Computed values

| Compound | System | Theory | Remark | Result |
|---|---|---|---|---|
| GaN | pair made of Be replacing Ga and Mn replacing Ga, charge +1, spin 1, about Cs symmetry, nucleus: Ga with 4 N at 1.93 to 2.02 Å, 3.2 Å from the atom with the most spin, mean of 2 alike | HSE06 | - | CQ(⁶⁹Ga) 23.0 MHz; asymmetry parameter of the electric-field-gradient (EFG) tensor 0.20; Voronoi spin population of the atom 0.007 electrons; local s-channel spin population (PAW-sphere projection) 0.003 electrons; local p-channel spin population (PAW-sphere projection) 0.005 electrons |
| monoclinic Ga₂O₃ | pair made of F replacing O and Ti replacing Ga, charge +1, spin 1/2, on the O site with 3 Ga at a mean 1.91 Å and the Ga site with 6 O at a mean 2.00 Å, about C1 symmetry, nucleus: Ga with 4 O at 1.83 to 1.86 Å, 3.34 Å from the atom with the most spin | DD-PBE0 on HSE06 geometries | the sign means little, as η is near 1 | CQ(⁶⁹Ga) 15.9 MHz |